First-principles data

crystal  symmetry  system  theory  calculated minimum direct energy gap [eV]
Al1 As5 In4  I-4, No. 82  at the lattice parameters of In4AlP5  DD-r2SCANH  1.641
Al6 As5 P1  P-4m2, No. 115  -  evGW0@r2SCAN  2.076